Simulation summary

rev-vdW-DF2 gives an ordered monolayer of the phosphonic acid C12H27O3P (R-PO(OH)2 → RPO3H* + ½ H2, R = dodecyl) on clean rhenium (0001) surface (3.81 × 10¹⁴ molecules/cm², 1 per cell) (remark: this kind of calculation missed its lab check) a d_SAM (top uncoated-surface atom to top adsorbate atom, excl. H) of 13.3 Å.